First-principles data

At the r2SCAN level, CaZnGeO4 (Cmcm) shows a root-mean-square displacement of Ca along one axis at 0 K of 0.046 Å, a root-mean-square displacement of Zn along one axis at 0 K of 0.045 Å, a root-mean-square displacement of Ge along one axis at 0 K of 0.036 Å and a root-mean-square displacement of O along one axis at 0 K of 0.057 Å.
According to r2SCAN, LaPd3S4 (Pm-3n) has a root-mean-square displacement of La along one axis at 0 K of 0.036 Å, a root-mean-square displacement of Pd along one axis at 0 K of 0.040 Å and a root-mean-square displacement of S along one axis at 0 K of 0.048 Å.
At the r2SCAN level, RbClO3 (rubidium chlorate) (R3m, No. 160) shows a root-mean-square displacement of Rb along one axis at 0 K of 0.055 Å, a root-mean-square displacement of Cl along one axis at 0 K of 0.053 Å and a root-mean-square displacement of O along one axis at 0 K of 0.078 Å.
At the r2SCAN level, skutterudite CoAs3 (Im-3) shows a root-mean-square displacement of Co along one axis at 0 K of 0.035 Å and a root-mean-square displacement of As along one axis at 0 K of 0.036 Å.
According to r2SCAN, CuZnRhO4 (Imma, No. 74) has a root-mean-square displacement of Cu along one axis at 0 K of 0.036 Å, a root-mean-square displacement of Zn along one axis at 0 K of 0.041 Å, a root-mean-square displacement of Rh along one axis at 0 K of 0.029 Å and a root-mean-square displacement of O along one axis at 0 K of 0.052 Å.
At the r2SCAN+rVV10 level, KBiSe2 (R-3m) shows a root-mean-square displacement of K along one axis at 0 K of 0.063 Å, a root-mean-square displacement of Bi along one axis at 0 K of 0.038 Å and a root-mean-square displacement of Se along one axis at 0 K of 0.046 Å.
According to r2SCAN, SrGeF (R-3m, No. 166) has a root-mean-square displacement of Sr along one axis at 0 K of 0.042 Å, a root-mean-square displacement of Ge along one axis at 0 K of 0.042 Å and a root-mean-square displacement of F along one axis at 0 K of 0.065 Å.
At the r2SCAN level, BiRh3O6 (Cmmm) shows a root-mean-square displacement of Bi along one axis at 0 K of 0.032 Å, a root-mean-square displacement of Rh along one axis at 0 K of 0.030 Å and a root-mean-square displacement of O along one axis at 0 K of 0.051 Å.
At the r2SCAN level, Er(OH)3 (erbium trihydroxide) (P6_3/m, No. 176) shows a root-mean-square displacement of Er along one axis at 0 K of 0.032 Å, a root-mean-square displacement of O along one axis at 0 K of 0.060 Å and a root-mean-square displacement of H along one axis at 0 K of 0.151 Å.
According to r2SCAN+rVV10, YMnInSe3 (P2_1/m, No. 11) has a root-mean-square displacement of Y along one axis at 0 K of 0.043 Å, a root-mean-square displacement of Mn along one axis at 0 K of 0.052 Å, a root-mean-square displacement of In along one axis at 0 K of 0.058 Å and a root-mean-square displacement of Se along one axis at 0 K of 0.046 Å.
According to r2SCAN, AgMnSnSe4 (Imma) has a root-mean-square displacement of Ag along one axis at 0 K of 0.049 Å, a root-mean-square displacement of Mn along one axis at 0 K of 0.048 Å, a root-mean-square displacement of Sn along one axis at 0 K of 0.041 Å and a root-mean-square displacement of Se along one axis at 0 K of 0.045 Å.
According to r2SCAN+U, FeSnSbO6 (P4_2nm, No. 102) has a root-mean-square displacement of Fe along one axis at 0 K of 0.038 Å, a root-mean-square displacement of Sn along one axis at 0 K of 0.029 Å, a root-mean-square displacement of Sb along one axis at 0 K of 0.028 Å and a root-mean-square displacement of O along one axis at 0 K of 0.053 Å.
According to r2SCAN, Ba3MgRhO6 (R-3c, No. 167) has a root-mean-square displacement of Ba along one axis at 0 K of 0.035 Å, a root-mean-square displacement of Mg along one axis at 0 K of 0.054 Å, a root-mean-square displacement of Rh along one axis at 0 K of 0.031 Å and a root-mean-square displacement of O along one axis at 0 K of 0.059 Å.
At the r2SCAN level, CuF3 (Im-3) shows a root-mean-square displacement of Cu along one axis at 0 K of 0.036 Å and a root-mean-square displacement of F along one axis at 0 K of 0.062 Å.
According to r2SCAN, SrAgSeF (P4/nmm, No. 129) has a root-mean-square displacement of Ag along one axis at 0 K of 0.051 Å, a root-mean-square displacement of Sr along one axis at 0 K of 0.043 Å, a root-mean-square displacement of Se along one axis at 0 K of 0.044 Å and a root-mean-square displacement of F along one axis at 0 K of 0.063 Å.
According to r2SCAN+rVV10, BaYCuSe3 (Cmcm, No. 63) has a root-mean-square displacement of Ba along one axis at 0 K of 0.041 Å, a root-mean-square displacement of Y along one axis at 0 K of 0.040 Å, a root-mean-square displacement of Cu along one axis at 0 K of 0.053 Å and a root-mean-square displacement of Se along one axis at 0 K of 0.042 Å.